[DD-PBE0 on HSE06 geometries] monoclinic ZrO2 (space group P21/c), Si on Zr's site, charge +1, spin 1/2, about C1 symmetry, nucleus: Zr with 7 O at 2.08 to 2.19 Å, 2.08 Å from the atom with the most spin (remark: the isotropic part is numerically unsure by about 3 MHz; the isotropic part lacks core polarization): ⁹¹Zr isotropic hyperfine coupling constant = 13.1 MHz
[hybrid DFT (HSE06)] HfZrO4 (space group Pc), vacancy of O next to interstitial H, polar orthorhombic phase, Hf and Zr in alternate (001) planes, charge -2, spin 1/2, on the O site with 1 Hf and 2 Zr at a mean 2.11 Å, about C1 symmetry, nucleus: Zr with 1 H at 2.10 Å and 6 O at 2.10 to 2.75 Å, 3.17 Å from the atom with the most spin (remark: hardly checked against measurements for such a metal; much of the isotropic part may be the PAW potential's error; the isotropic part is numerically unsure by about 3 MHz; the orbital term is left out, and may be large; the isotropic part lacks core polarization): ⁹¹Zr isotropic hyperfine coupling constant = -44.9 MHz